Calculated properties

Compound & Symmetry & System & Theory & Remark & Principal ²⁹Si hyperfine value (smallest in size) [MHz] & Principal ²⁹Si hyperfine value (middle in size) [MHz] & Principal ²⁹Si hyperfine value (largest in size) [MHz] \\
\hline
Si & - & Te_Si–Vac_Si pair, charge -1, spin 1/2, about Cs symmetry, nucleus: Si with 4 Si at 2.36 to 2.39 Å, 4.05 Å from the atom with the most spin, mean of 2 alike & hybrid DFT (HSE06) & the isotropic part lacks core polarization & -21.4 & -22.2 & -33.8 \\
4H-SiC & No. 186 & O_C–F_i pair, 4H polytype, charge 0, spin 1/2, on the quasi-cubic site of C, about Cs symmetry, nucleus: Si with 4 C at 1.89 to 1.90 Å, 3.3 Å from the atom with the most spin & hybrid DFT (HSE06) & the isotropic part lacks core polarization & -87.4 & -87.9 & -94.3 \\
beta-Si3N4 & - & point defect H_i, charge 0, spin 1/2, about C3h symmetry, nucleus: Si with 4 N at 1.73 to 1.74 Å, 2.68 Å from the atom with the most spin, mean of 3 alike & hybrid DFT (HSE06) & this charge is never the stable one; the isotropic part lacks core polarization & -1.89 & -2.03 & -3.42 \\
α-quartz SiO2 & - & Sn_Si–Vac_O pair, charge +1, spin 1/2, about C1 symmetry, nucleus: Si with 4 O at 1.60 to 1.62 Å, 3.29 Å from the atom with the most spin & hybrid DFT (HSE06) & this charge is never the stable one; the isotropic part lacks core polarization & -14.9 & -15.0 & -20.5 \\